PET-OMat-S (machine-learned potential) predicts that TiW (Cmmm) has a volume of 16.2 Å³/atom.
GGA-PBE gives NdFe4Ga8 (I4/mmm) a volume of 15.1 Å³/atom.
HSEsol predicts that the yttrium aluminum nitride Y$_{5}$Al$_{3}$N$_{8}$ (C2/m, monoclinic) has a theoretical band gap of 1.96 eV.
CHGNet 0.3.0 (machine-learned potential) gives fcc titanium a bulk modulus of 84 GPa. As measured, Ti (P63/mmc) has a bulk modulus of 104 GPa (293 K).
PBE0@PBE predicts that NaLiNb2O6 (R3) has a theoretical band gap of 5.92 eV.
GGA-PBE gives TiPtSi2 (Pmn21) (-1% biaxial strain in the (100) plane) a volume of 14.5 Å³/atom.
GGA-PBE predicts that the lutetium yttrium nickel antimonide LuY$_{2}$Ni$_{3}$Sb$_{3}$ (P3m1, trigonal) (uniaxially strained by +1% along [11$\bar{2}$0]) (remark: doubtful: the gap is so narrow that the bands may be inverted) has a mean electron mass of 0.78 m_e.
PBE+D3(BJ) gives β-gallium monoselenide (P6$_{3}$/mmc, hexagonal) ((0001) in-plane biaxial strain of +1%) a lowest optical phonon at the zone centre (negative if imaginary) of 17.48 cm⁻¹.
MACE-MPA-0 (machine-learned potential) predicts that TaW$_{3}$C$_{2}$N$_{2}$ (Pmm2, orthorhombic) (remark: without LO-TO splitting) has a top optical phonon of 488 cm-1.
GGA-PBE predicts that Na2ClBr (R-3m) (+2% biaxial strain in the (10-10) plane, other dimensions held) has a lowest optical phonon at the zone centre (negative if imaginary) of 74.79 cm⁻¹, a mean electronic relative permittivity of 2.631 and a long-wavelength refractive index (mean over directions) of 1.622.
GGA-PBEsol predicts that Cd$_{5}$SSe$_{2}$Te$_{2}$ (R3m, rhombohedral) ((0001) in-plane biaxial strain of -1.5%) has a theoretical band gap of 0.00 eV.
CHGNet 0.3.0 (machine-learned potential) gives Na2VOsO6 (R-3) a bulk modulus of 123 GPa.
GGA-PBE predicts that Sn$_{2}$GeSi (Pm, monoclinic) ([010], [100] shear strain component = +2.4%) has a mean distance to the nearest neighbour of 2.548 Å, a shortest distance from Sn to its first shell of neighbours of 2.616 Å and a longest distance from Sn to its first shell of neighbours of 2.893 Å.
CHGNet 0.3.0 (machine-learned potential) predicts that the Li-Hf-Zr compound LiHfZr$_{2}$ (Pmm2, orthorhombic) (at 3 gigapascals) has a volume of 20.9 Å³/atom.
GGA-PBEsol gives the Co-Cu compound Co$_{2}$Cu$_{3}$ (R$\bar{3}$m, rhombohedral) a lattice constant a of 2.485 Å, a lattice constant c of 30.71 Å, a density of 9.360 g/cm³ and a mean distance to the nearest neighbour of 2.443 Å.
r²SCAN predicts that HgMg$_{3}$S$_{2}$Se$_{2}$ (P3m1, trigonal) ((11$\bar{2}$0) in-plane biaxial strain of -2%) has a strain normal to the (11-20) plane of 2.245 %.
GGA-PBEsol predicts that ZnHf2O5 (Cmcm) has an energy of formation of -3.05 eV/atom.
GGA-PBEsol gives titanium monosilicide (Cmmm, orthorhombic) a volume of 14.1 Å³/atom.
LDA predicts that LiCdPtSn (F-43m) has an elastic constant C44 of 63.11 GPa and a Poisson's ratio (Hill average) of 0.359.
LDA predicts that the lanthanum titanium ruthenium oxide La$_{2}$TiRuO$_{6}$ (P4/mmm, tetragonal) has a density of states within about 0.2 eV of the Fermi level of 0.267 states/eV per atom.
GGA-PBE predicts that the tantalum niobium carbide TaNbC$_{2}$ (Cm, monoclinic) (uniaxially strained by -3% along [100]) has a theoretical band gap of 0.00 eV.
GGA-PBEsol predicts that LaCr2B6 (Immm) (on the lattice of ThCr2B6) has a density of states within about 0.2 eV of the Fermi level of 0.437 states/eV per atom.
GFN1-xTB (tight binding) predicts that Mo$_{4}$S$_{3}$Se$_{5}$ (Pm, monoclinic) (uniaxially strained by -1% along [100]) (remark: doubtful: it relaxed to a cell whose proportions differ from the given one's by over 8%) has a mean electron mass of 0.91 m_e.
rSCAN predicts that magnesium monoxide (Fm$\bar{3}$m, cubic) (remark: doubtful: it includes the strain energy of another functional's geometry) has an energy of formation of -3.05 eV/atom. Experiment gives MgO (Fm-3m) a formation enthalpy of -601.6 kJ/mol.
r²SCAN gives TiTaNbN3 (P3m1) a volume of 10.3 Å³/atom.
r²SCAN+rVV10 gives the tungsten molybdenum silicide W$_{2}$MoSi$_{6}$ (C222, orthorhombic) (uniaxially strained by -0.5% along [001]) a volume of 13.2 Å³/atom.
PBE+D3(BJ) gives TaPt$_{3}$S$_{6}$Se$_{2}$ (P2/m, monoclinic) ((100) in-plane biaxial strain of +1%) a longest distance from Pt to its first shell of neighbours of 2.526 Å and a strain normal to the (100) plane of -1.284 %.
PET-OMAD-S (machine-learned potential) gives tantalum(V) oxide (Pmmn, orthorhombic) (uniaxially strained by +1.5% along [010]) (remark: doubtful) an energy relative to the unstrained cell of 2.337 meV/atom and a uniaxial stress, positive in tension of 3.672 GPa.
PET-MAD-S 1.6+D3(BJ) (machine-learned potential) predicts that SnGeSSe$_{3}$ (Pm, monoclinic) ((001) in-plane biaxial strain of +1.6%) has an energy relative to the unstrained cell of 5.307 meV/atom and a mean in-plane stress, positive in tension of 2.181 GPa.
r²SCAN gives Zn$_{8}$S$_{5}$Se$_{3}$ (P3m1, trigonal) (uniaxially strained by +2% along [1$\bar{1}$00]) a hole mass (harmonic mean over directions) of 0.457 m_e, an energy relative to the unstrained cell of 2.312 meV/atom and a uniaxial stress, positive in tension of 1.805 GPa.
PET-OMat-S (machine-learned potential) predicts that the hafnium vanadium carbide Hf$_{5}$VC$_{4}$ (P$\bar{3}$m1, trigonal) has an energy of formation of -0.64 eV/atom.
GGA-PBE predicts that a sheet of SnGeRhVTe$_{6}$ (under an in-plane biaxial strain of +2.4%) has a theoretical band gap of 0.16 eV.